Computed values

r2SCAN+rVV10 run on SbP₈ in C2/m, No. 12 finished: area fraction of the dominant facet family in the Wulff shape = 26 %, flatness of the equilibrium crystal habit = 2.06, elongation of the equilibrium crystal habit = 1.76, formation energy at a particle size of 5 nm = 0.114 eV/atom
r²SCAN run on CsCa₂W₂ReO₁₂ in C2/c, No. 15 finished: area fraction of the dominant facet family in the Wulff shape = 68 %
r²SCAN run on Hf₇SnO₁₅ in P2₁, No. 4 finished: area fraction of the dominant facet family in the Wulff shape = 74 %, flatness of the equilibrium crystal habit = 5.33
r²SCAN run on SrLa₂GaHf₅Se₃S₁₀ in C2/m, No. 12 finished: area fraction of the dominant facet family in the Wulff shape = 80 %, elongation of the equilibrium crystal habit = 1.24, formation energy at a particle size of 5 nm = -1.809 eV/atom